Computed values

When LaBiAl2O6 (P42/mcm) is calculated with DFT (PBE), the density is 7.436 g/cm³, the mean distance to the nearest neighbour is 2.039 Å, the lattice constant a is 5.373 Å and the lattice constant c is 7.702 Å.

We ran DFT (PBE) on Au₂Ga₂S₃Se (Pm, #6) and found that its density is 7.564 g/cm³, its mean distance to the nearest neighbour is 2.503 Å, its lattice constant a is 3.877 Å, its lattice constant b is 3.758 Å, its lattice constant c is 10.68 Å and its β of the conventional cell is 90.36 °.

When CuFeZr₂O₆ (R3, #146) is calculated with DFT (PBE), the lowest optical phonon at the zone centre (negative if imaginary) is 75.72 cm⁻¹.

When HgSO₄ (F4̄3m, #216) is calculated with TPSS, the mean electron effective mass is 0.44 m_e.